First-principles data

Compound & Case & Method & Remark & 0 K thermochemical limit for the reaction [eV] \\
\hline
gas-phase dissociative ionization e⁻ + Ni(C2Me2)(CO)3 → Ni(CO)3⁺ + MeC≡CMe + 2 e⁻ & C2Me2: 2-butyne & r²SCAN-D4//ωB97X-D3(BJ) & not checked against measurements; the double hybrid and the other functionals disagree & 9.44 \\
gas-phase ion-pair formation e⁻ + PhOMe → C7H7O⁺ (SMILES [CH2]Oc1ccccc1) + H⁻ + e⁻ & parent molecule: anisole & ωB97M-V//ωB97X-D3(BJ) & not checked against measurements & 10.22 \\